DFT results

1. V₄CAs₂N (P-3m1): DFT (r2SCAN) nearest neighbours (V–N) 2.05 Å, nearest neighbours (V–C) 2.07 Å, nearest neighbours (V–As) 2.55 Å
2. Pd₄Pt₅Zn₄ (I4/m): DFT (r2SCAN) bulk modulus 198 GPa
3. KCuFeBr₅ (P1): r²SCAN+U+rVV10 nearest neighbours (Fe–Br) 2.40 Å, nearest neighbours (Cu–Br) 2.42 Å, nearest neighbours (K–Br) 3.28 Å
4. Cu2Ag3Au4 (C2/m): DFT (r2SCAN) states at Fermi level with spin-orbit coupling 0.27 per eV per atom
5. YCuAuIn (F-43m): DFT (r2SCAN) bulk modulus 99 GPa
6. Sr₃CoTa₂O₉ (P-3m1): r²SCAN+U quadrupole coupling size (Ta) 194 MHz, highest NQR line (Ta) 41.6 MHz
7. Cs₃HF₂ (I4/mmm): r²SCAN+rVV10 calculated least direct gap 3.28 eV
8. C17H14BFN2O2 (P21): r²SCAN+rVV10 electron mass (along b) 2.9 m_e
9. CaUSbO₂ (I4mm): DFT (r2SCAN) field gradient Vzz (Ca) 0.32 ×10²¹ V/m², field gradient's asymmetry (Ca) 0.24, quadrupole coupling size (Ca) 0.319 MHz, highest NQR line (Ca) 0.068 MHz, field gradient Vzz (Sb) -30.8 ×10²¹ V/m², field gradient's asymmetry (Sb) 0.02
10. covellite CuS (P63/mmc): hybrid DFT (HSE06) calculated band gap 0.00 eV
11. Sr₂PdTiO₆ (I4/m): DFT (r2SCAN) field gradient Vzz (Sr) -2.85 ×10²¹ V/m², field gradient's asymmetry (Sr) 0.00, quadrupole coupling size (Sr) 21.0 MHz, highest NQR line (Sr) 3.50 MHz, field gradient Vzz (Ti) 0.77 ×10²¹ V/m², field gradient's asymmetry (Ti) 0.00
12. Sc₂MgAu₄Zn (R-3m): DFT (r2SCAN) calculated band gap 0.00 eV
13. beta-Li3N (P63/mmc): DFT (r2SCAN) mean Bader basin volume (Li) 3.1 Å³, mean Bader basin volume (N) 24.3 Å³
14. Sc₃Rh₄ (R-3): DFT (r2SCAN) interband ε2 (3 eV) 14, interband ε2 (5 eV) 14
15. CaPd₈Al₄ (I4/mmm): DFT (r2SCAN) permittivity at 633 nm (ε1) -7.7, permittivity at 633 nm (ε2) 14
16. C9H11CdClN6O (P-1): r²SCAN+rVV10 bulk over shear modulus 1.82, longitudinal sound speed 2.85 km/s, transverse sound speed 1.61 km/s, mean sound speed 1.79 km/s, Debye temperature 241 K, minimum lattice thermal conductivity 0.69 W/(m K)
17. C12H16Cl2CuN4O2 (P-1): r²SCAN+rVV10 distance to the next valence band of its spin 0.18 eV
18. MoMnPt₁₄ (P4/mmm): DFT (r2SCAN) nearest neighbours (Mo–Pt) 2.74 Å, nearest neighbours (Pt–Pt) 2.74 Å, nearest neighbours (Mn–Pt) 2.75 Å
19. BaGeSe₂ (Pmc2₁): r²SCAN+rVV10 energy above hull 82 meV/atom, cohesive energy 4.24 eV/atom, density 5.31 g/cm³
20. SrRuRhP2 (I-4m2): DFT (r2SCAN) interband ε2 (0.5 eV) 16, interband ε2 (0.75 eV) 7.6, interband ε2 (1 eV) 13, interband ε2 (1.25 eV) 15, interband ε2 (1.5 eV) 14, interband ε2 (2 eV) 13
21. Fe₁₀O₁₁F₉ (Pm): r²SCAN+U mean Bader basin volume (Fe) 7.6 Å³, mean Bader basin volume (O) 12.9 Å³, mean Bader basin volume (F) 12.3 Å³
22. Y₂Mg₂Ni₁₅ (R-3m): DFT (r2SCAN) resistivity times mean free path along worst axis 14.8 ×10⁻¹⁶ Ω m², spin polarisation of current 43 %
23. TlGa(SeO₄)₂ (C2/m): DFT (r2SCAN) mean Bader basin volume (Tl) 30.5 Å³, mean Bader basin volume (Ga) 6.8 Å³, mean Bader basin volume (Se) 8.4 Å³, mean Bader basin volume (O) 15.5 Å³
24. RbGaGeSe₃ (Cmcm): r²SCAN+rVV10 quadrupole coupling size (Ga) 28.2 MHz, highest NQR line (Ga) 14.4 MHz, field gradient Vzz (Ge) 1.47 ×10²¹ V/m², field gradient's asymmetry (Ge) 0.46, quadrupole coupling size (Ge) 6.95 MHz, highest NQR line (Ge) 1.14 MHz
25. La₂Pd₂Zn₃ (C2/m): DFT (r2SCAN) width of hyperbolic range 0.00 eV, mean interband ε2 from 800 to 2500 nm 40
26. AgAuTa₂S₄ (P-3m1): DFT (r2SCAN) interband ε2 (3 eV) 5.6, interband ε2 (5 eV) 8.7
27. HfNi₄Rh (F-43m): r²SCAN with spin–orbit coupling orbital moments (spins along a, Hf) -0.007 μB, orbital moments (spins along a, Ni) 0.026 μB, orbital moments (spins along a, Rh) 0.042 μB
28. Mg₂TiNbN₄ (P2/m): DFT (r2SCAN) states at the Fermi level per eV per atom of its element (Ti 3d) 0.63, states at the Fermi level per eV per atom of its element (Nb 4d) 0.77, states at the Fermi level per eV per atom of its element (N 2p) 0.12
29. Ba₄Zn₂Ga (R-3m): DFT (r2SCAN) resistivity times mean free path along worst axis 37.9 ×10⁻¹⁶ Ω m², spin polarisation of current -11 %
30. orthorhombic LiInS₂: DFT (r2SCAN) hole mass (along c) 1.4 m_e, hole mass (along a) 1.5 m_e, hole mass (along b) 2.0 m_e
31. Y2Co3NiGe4 (P-4m2): DFT (r2SCAN) nearest neighbours (Co–Ge) 2.31 Å, nearest neighbours (Ni–Ge) 2.38 Å, nearest neighbours (Y–Ge) 3.09 Å
32. LaNi₄Zn (F-43m): DFT (r2SCAN) states at the Fermi level 0.46 per eV per atom